Computed values

Formula; Case; Method; Remark; O 1s XPS binding energy shift (initial-state approximation) referenced to the mean of all O sites in the defect-free film [eV]; O 1s BE shift (initial state only, same atom, defective minus pristine) [eV]
InGaZnO4 in a low-density amorphous state at 5.24 g/cm³; "O atom (bonded to 1 In and 2 Ga; 2.90 Å from the defect) at interstitial H (charge +1; as a hydroxyl; nearest metals Ga at 2.4 Å, Ga at 2.5 Å, Ga at 2.5 Å, Ga at 2.6 Å and Zn at 2.8 Å)"; r²SCAN; "not checked against measurements; a learned potential made the glass; without the cell's charged background, about 0.2 eV higher per unit of positive charge; with the core hole its sign may differ"; 0.10; 0.09